{"compound": "rosiaite (PbSb2O6)", "system": "(10-10) in-plane biaxial strain of +2.4%", "method": "r2SCAN+rVV10+SOC", "hole mass (harmonic mean over directions) [m_e]": 0.671, "energy relative to the unstrained cell [meV/atom]": 8.576, "mean in-plane stress, positive in tension [GPa]": 3.860}